Simulation summary

amorphous In-Ga-Zn-O (In:Ga:Zn = 3:1:1), In atom (bonded to 6 O; 3.75 Å from the defect) at an O vacancy holding one H (charge +1; as H on metal; the missing O was bonded to 2 In and 1 Ga; nearest metals Ga at 1.6 Å, In at 2.2 Å, In at 2.6 Å, In at 3.2 Å and In at 3.6 Å); DFT (r2SCAN) (remark: such values missed their lab check, which had only other elements; a learned potential made the glass); ¹¹⁵In NMR quadrupolar coupling parameter C_Q: -185 MHz; EFG asymmetry parameter η: 0.79
amorphous InGaZnO4 of low density (5.24 g/cm³), In atom (bonded to 5 O; 3.59 Å from the defect) at an O vacancy holding two H (charge 0; as two H on metals; the missing O was bonded to 2 In and 2 Zn; nearest metals Zn at 2.1 Å, In at 2.2 Å, Zn at 2.6 Å, In at 3.2 Å and Ga at 3.4 Å); LAK on r²SCAN geometries (remark: such values missed their lab check, which had only other elements; a learned potential made the glass; includes a lasting rearrangement of the glass); ¹¹⁵In NMR quadrupolar coupling parameter C_Q: -199 MHz
amorphous In-Ga-Zn-O (In:Ga:Zn = 2:1:2), In atom (bonded to 6 O at 2.11 to 2.38 Å), pristine structure from quench run 2; r²SCAN with semicore states (remark: such values missed their lab check, which had only other elements; a learned potential made the glass); ¹¹⁵In NMR quadrupolar coupling parameter C_Q: 162 MHz
amorphous In-Ga-Zn-O (In:Ga:Zn = 4:2:3), In atom (bonded to 5 O at 2.03 to 2.19 Å), pristine structure from quench run 4; r²SCAN with semicore states (remark: such values missed their lab check, which had only other elements; a learned potential made the glass; the sign means little, as η is near 1); ¹¹⁵In NMR quadrupolar coupling parameter C_Q: 386 MHz
amorphous In-Ga-Zn-O (In:Ga:Zn = 4:1:1), In atom (bonded to 4 O; 2.87 Å from the defect) at an O vacancy holding one H (charge -1; as H on metal; the missing O was bonded to 3 In and 1 Ga; nearest metals In at 2.2 Å, In at 2.2 Å, Ga at 2.6 Å, In at 2.9 Å and In at 3.0 Å); HSE06 on r²SCAN geometries (remark: such values missed their lab check, which had only other elements; a learned potential made the glass; metals trap two of the electrons, and in HSE06 such forms are almost never as stable as charge +1; includes a lasting rearrangement of the glass); ¹¹⁵In NMR quadrupolar coupling parameter C_Q: 150 MHz
amorphous In-Ga-Zn-O (In:Ga:Zn = 10:1:1), In atom (bonded to 6 O; to 5 O without the defect; 3.52 Å from the defect) at an O vacancy (charge +2; the missing O was bonded to 3 In; nearest metals In at 2.3 Å, In at 2.3 Å, In at 2.5 Å, In at 3.1 Å and In at 3.2 Å); LAK on r²SCAN geometries (remark: such values missed their lab check, which had only other elements; a learned potential made the glass); ¹¹⁵In NMR quadrupolar coupling parameter C_Q: -107 MHz
amorphous In2O3, In atom (bonded to 4 O and 1 H; to 5 O without the defect; 1.92 Å from the defect) at an O vacancy holding two H (charge 0; as two H on metals; the missing O was bonded to 4 In; nearest metals In at 2.1 Å, In at 2.4 Å, In at 2.7 Å, In at 2.8 Å and In at 3.5 Å); HSE06 on r²SCAN geometries (remark: such values missed their lab check, which had only other elements; a learned potential made the glass; includes a lasting rearrangement of the glass); ¹¹⁵In NMR quadrupolar coupling parameter C_Q: 278 MHz
amorphous In-Zn mixed oxide with a molar In-to-Zn ratio of 1:1, In atom (bonded to 5 O at 2.02 to 2.30 Å) (the lower in coupling of 2 such), pristine structure from quench run 1; LAK on r²SCAN geometries (remark: such values missed their lab check, which had only other elements; a learned potential made the glass; the sign means little, as η is near 1); ¹¹⁵In NMR quadrupolar coupling parameter C_Q: -294 MHz